DFT results

Crystal & Space group & Case & Theory & Remark & Result \\
\hline
orthorhombic Sn2Ni3 & - & - & LDA & - & calculated band gap Eg 0.00 eV \\
wolframite indium orthotantalate (010) surface & P2/c, No. 13 & t_film = 17.4 Å & MACE-MPA-0+D3(BJ) (machine-learned potential) & - & surface energy γ 1.08 J/m² \\
SnZrBa2O6 & Fm-3m, No. 225 & neutral antisite tin on the zirconium sublattice (Sn_Zr), 40-atom cell, μi = μi(pure element) & MACE-MPA-0+D3(BJ) (machine-learned potential) & - & formation enthalpy 5.45 eV \\
NbTiHf2O8 & I-4m2, No. 119 & - & MACE-MPA-0 (machine-learned potential) & - & Debye temperature ΘD from the average sound velocity 452.3 K \\
PbS2 (lead disulfide) & I4/mcm, No. 140 & (100) surface, t_film = 6.1 Å & GGA-PBE & doubtful & vacuum work function 4.78 eV \\
VMgPO6 & Cm, No. 8 & - & r²SCAN & - & hole eff. mass (directional harmonic avg.) 5.970 m0 \\
Hf2CSi & Pmn21 & - & optB88-vdW & - & DOS within ~0.4 eV of EF 0.455 states/eV per atom \\
HgCd3STe2Se & Cm, No. 8 & - & Stillinger-Weber (force field) & - & transverse acoustic velocity vT in polycrystalline form 1.908 km/s; Debye temperature ΘD from the average sound velocity 204.2 K \\